Simulation summary

Compound & Space group & Method & Formation energy [eV/atom] \\
\hline
orthorhombic Ac$_4$AlB$_{12}$Mn$_3$Si$_4$ & #21 & r²SCAN & -0.54 \\